Simulation summary

C-type yttria, Al_Y–Oᵢ center, defect charge +2, C1 point symmetry by RPBE at r²SCAN's lattice -> mean separation of the defect's oxygen atom from 2 neighbouring oxygen atoms 1.477 Å, average Al–O bond length over 3 bonds to the defect Al 1.873 Å